{"compound": "Al12La5", "space_group": "C2/m, monoclinic", "method": "r2SCAN", "rigidity modulus [GPa]": 42, "Young's modulus E [GPa]": 103}
{"compound": "CoTaB2", "space_group": "Pnma, orthorhombic", "method": "r2SCAN", "rigidity modulus [GPa]": 194, "Young's modulus E [GPa]": 483}
{"compound": "Ni11Sb", "space_group": "P-3m1", "method": "r2SCAN", "rigidity modulus [GPa]": 87, "Young's modulus E [GPa]": 227}
{"compound": "gamma-Be2BO3F", "method": "r2SCAN", "rigidity modulus [GPa]": 56, "Young's modulus E [GPa]": 147}
{"compound": "IrReTi2", "space_group": "Fm-3m, cubic", "method": "r2SCAN", "rigidity modulus [GPa]": 133, "Young's modulus E [GPa]": 338}
{"compound": "Ga2Co", "space_group": "Fm-3m, cubic", "method": "LDA", "rigidity modulus [GPa]": 46, "Young's modulus E [GPa]": 125}
{"compound": "Mo2W3AlO12", "space_group": "Cmmm, orthorhombic", "method": "r²SCAN+U", "rigidity modulus [GPa]": 93, "Young's modulus E [GPa]": 247}
{"compound": "HfMn2O6", "space_group": "P-31m, trigonal", "method": "r²SCAN+U", "rigidity modulus [GPa]": 126, "Young's modulus E [GPa]": 320}
{"compound": "NiMn3Si", "space_group": "P2_13, cubic", "method": "r2SCAN", "rigidity modulus [GPa]": 78, "Young's modulus E [GPa]": 193}
{"compound": "RuMn3BaF11", "space_group": "P6_3, hexagonal", "method": "r2SCAN", "rigidity modulus [GPa]": 17, "Young's modulus E [GPa]": 48}
{"compound": "B2 OsHf", "method": "r2SCAN", "rigidity modulus [GPa]": 131, "Young's modulus E [GPa]": 332}
{"compound": "Zn2CoFeBa2As4", "space_group": "P-4m2, tetragonal", "method": "r2SCAN", "rigidity modulus [GPa]": 31, "Young's modulus E [GPa]": 78}